Calculated properties

When an O atom (bonded to 3 In and 1 Zn; 3.64 Å from the defect) at an O vacancy (charge 0; the missing O was bonded to 3 In and 1 Zn; nearest metals In at 1.7 Å, Zn at 2.0 Å, In at 2.5 Å, In at 2.9 Å and In at 2.9 Å) in amorphous InGaZnO4 of low density (5.53 g/cm³) is calculated with HSE06 on r²SCAN geometries (remark: such values missed their lab check; a learned potential made the glass; the sign means little, as η is near 1), the C_Q(¹⁷O) is 2.28 MHz.